Computed values

NpTeO6 (R-3) | r2SCAN | hull distance: 9 meV atom⁻¹ | cohesive energy: 4.90 eV per atom | volumetric mass density: 6.83 g/cm3 | formation energy with SOC: -1.969 eV per atom